Calculated properties

InBi in F-43m by PET-OMAD-S (machine-learned potential) → polycrystalline shear modulus in the Voigt-Reuss-Hill approximation 14.58 GPa, Young's modulus (Voigt–Reuss–Hill average) 38.44 GPa, second-order elastic constant C11 47.25 GPa, second-order elastic constant C12 29.09 GPa, second-order elastic constant C44 20.04 GPa, highest zone-center phonon frequency of the computed cell 141.1 cm⁻¹
Ga2Al2N3As in Cmm2, No. 35 by PET-OMAD-S (machine-learned potential) → polycrystalline shear modulus in the Voigt-Reuss-Hill approximation 77.59 GPa, Young's modulus (Voigt–Reuss–Hill average) 196.5 GPa, polycrystalline Poisson's ratio ν (Hill average) 0.266, Vickers hardness (empirical model) 11.72 GPa, v_L (polycrystal) 7.126 km s⁻¹, transverse elastic wave velocity in the polycrystal 4.023 km s⁻¹
SrMgPCl in P3m1, No. 156 by PET-OMAD-S+D3(BJ) (machine-learned potential) → polycrystalline shear modulus in the Voigt-Reuss-Hill approximation 21.32 GPa, Young's modulus (Voigt–Reuss–Hill average) 55.78 GPa, second-order elastic constant C11 91.46 GPa, second-order elastic constant C12 26.25 GPa, second-order elastic constant C13 31.04 GPa, second-order elastic constant C33 77.61 GPa
In2Ga2Al3Sb7 in R3m, No. 160 by DFT (PBEsol) → polycrystalline shear modulus in the Voigt-Reuss-Hill approximation 25.83 GPa, Young's modulus (Voigt–Reuss–Hill average) 65.94 GPa, second-order elastic constant C11 86.84 GPa, second-order elastic constant C12 32.60 GPa, second-order elastic constant C13 27.10 GPa, second-order elastic constant C33 95.26 GPa
ScInAl2N4 in P2/m, No. 10 by r2SCAN meta-GGA → polycrystalline shear modulus in the Voigt-Reuss-Hill approximation 152.4 GPa, Young's modulus (Voigt–Reuss–Hill average) 374.8 GPa, polycrystalline Poisson's ratio ν (Hill average) 0.229, v_L (polycrystal) 8.864 km s⁻¹, transverse elastic wave velocity in the polycrystal 5.253 km s⁻¹
TaWGeSi3 in P4mm by PET-OMAD-S (machine-learned potential) → polycrystalline shear modulus in the Voigt-Reuss-Hill approximation 137.2 GPa, Young's modulus (Voigt–Reuss–Hill average) 330.9 GPa, second-order elastic constant C11 310.1 GPa, second-order elastic constant C12 132.2 GPa, second-order elastic constant C13 101.4 GPa, second-order elastic constant C33 406.0 GPa
Ge3SiO8 in C2/m, No. 12 by r2SCAN meta-GGA → polycrystalline shear modulus in the Voigt-Reuss-Hill approximation 164.2 GPa, Young's modulus (Voigt–Reuss–Hill average) 408.0 GPa, polycrystalline Poisson's ratio ν (Hill average) 0.242, v_L (polycrystal) 9.134 km s⁻¹, transverse elastic wave velocity in the polycrystal 5.326 km s⁻¹
YCoBN in P4/nmm by MACE-MPA-0 (machine-learned potential) → polycrystalline shear modulus in the Voigt-Reuss-Hill approximation 102.0 GPa, Young's modulus (Voigt–Reuss–Hill average) 260.0 GPa, second-order elastic constant C11 315.1 GPa, second-order elastic constant C12 136.0 GPa, second-order elastic constant C13 132.4 GPa, second-order elastic constant C33 295.9 GPa
Sr2NiAu3Zn4 in Amm2 by MACE-MPA-0 (machine-learned potential) → polycrystalline shear modulus in the Voigt-Reuss-Hill approximation 17.43 GPa, Young's modulus (Voigt–Reuss–Hill average) 47.68 GPa, highest zone-center phonon frequency of the computed cell 201.8 cm⁻¹, formation energy referenced to the I4/mmm phases of SrAu2Zn2 and SrNi2Zn2 -12.17 meV/atom, polycrystalline Poisson's ratio ν (Hill average) 0.368, v_L (polycrystal) 3.127 km s⁻¹
BaTi2O5 in Pmmn by PET-MAD-S 1.6 (machine-learned potential) → polycrystalline shear modulus in the Voigt-Reuss-Hill approximation 35.81 GPa, Young's modulus (Voigt–Reuss–Hill average) 88.69 GPa, polycrystalline Poisson's ratio ν (Hill average) 0.238, v_L (polycrystal) 4.912 km s⁻¹, transverse elastic wave velocity in the polycrystal 2.878 km s⁻¹, Debye temperature Θ_D from the average sound velocity 385.0 K
TaVN2 in P321 by PET-OMAD-S (machine-learned potential) → polycrystalline shear modulus in the Voigt-Reuss-Hill approximation 167.4 GPa, Young's modulus (Voigt–Reuss–Hill average) 422.5 GPa, second-order elastic constant C11 484.9 GPa, second-order elastic constant C12 227.9 GPa, second-order elastic constant C13 151.1 GPa, second-order elastic constant C33 634.0 GPa
Ga4BP5 in I-4m2, No. 119 by GFN1-xTB (tight binding) → polycrystalline shear modulus in the Voigt-Reuss-Hill approximation 42.41 GPa, Young's modulus (Voigt–Reuss–Hill average) 108.3 GPa, second-order elastic constant C11 142.1 GPa, second-order elastic constant C12 38.24 GPa, second-order elastic constant C13 59.13 GPa, second-order elastic constant C33 132.0 GPa